DFT results

Crystal  System  Theory  Remark  Result
interstitial Cl in amorphous In-Zn-O with an In/Zn atomic ratio of 1/5  at a site where it relaxes in charge state -1 to a chloride ion with Cl–Zn bond lengths of 2.38, 2.44 and 2.66 Å, Fermi level at the CBM, relative to ½Cl2  r2SCAN meta-GGA  a learned potential made the glass; not checked against measurements; one site in one model; includes a lasting rearrangement of the glass  formation energy in charge state -1 -0.58 eV
Ru(C2H5)(CO)2/Ru(10-11)  -  optB88-vdW//rev-vdW-DF2  the same calculation in rev-vdW-DF2 missed its lab check; some starts fell apart, so it may be short-lived  ΔE_f [Ru(s), CH4(g), H2O(g), H2(g) reference] 2.77 eV